crystal	system	method	remark	initial-state O 1s core-level binding energy shift relative to the O average in the defect-free film [eV]	initial-state O 1s core-level shift (CLS) from the same atom's binding energy in the pristine structure [eV]
amorphous In-Ga-Zn-O (In:Ga:Zn = 4:2:3)	O atom (bonded to 1 In, 2 Ga and 1 Zn; 2.95 Å from the defect) at interstitial H (charge -1; as a hydroxyl; nearest metals Ga at 2.4 Å, Zn at 2.6 Å, Zn at 2.8 Å, In at 2.9 Å and Ga at 3.0 Å)	r2SCAN	not checked against measurements; a learned potential made the glass; metals trap two of the electrons, and in HSE06 such forms are almost never as stable as charge +1; without the cell's charged background, about 0.2 eV higher per unit of positive charge; with the core hole its sign may differ	0.64	0.21
amorphous ternary oxide containing indium and zinc in a mole ratio of 5 to 1	O atom (bonded to 3 In; 3.40 Å from the defect) at an O vacancy holding one H (charge -1; as H on metal; the missing O was bonded to 3 In; nearest metals In at 1.9 Å, In at 2.0 Å, In at 2.4 Å, In at 2.7 Å and Zn at 4.0 Å)	r2SCAN	not checked against measurements; a learned potential made the glass; the structure isn't a minimum in HSE06; it may ionize in a larger cell; metals trap two of the electrons, and in HSE06 such forms are almost never as stable as charge +1; without the cell's charged background, about 0.2 eV higher per unit of positive charge; with the core hole its sign may differ	0.15	0.00